[DFT (r2SCAN)] Li2O (space group Fm-3m), Mo substituting for Li, 1 in 32 (remark: doubtful: two programs disagree under PBEsol): maximum local spin moment = 3.389 μ_B
[r2SCAN+rVV10] In2Ge2O7 (space group Fd-3m), ruthenium atom occupying a germanium lattice site (RuGe), 1 of 8 replaced (remark: doubtful: differences from other cells or methods may come from unequal k-meshes, smearings or other settings): maximum local spin moment = 1.317 μ_B
[PBEsol+U] CrLaCl2F4 (space group I4/mmm): maximum local spin moment = 2.857 μ_B
[hybrid DFT (HSE06)] NiCoSrP2 (space group I-4m2), (100) surface plane, 3.8 Å thick film: maximum local spin moment = 1.285 μ_B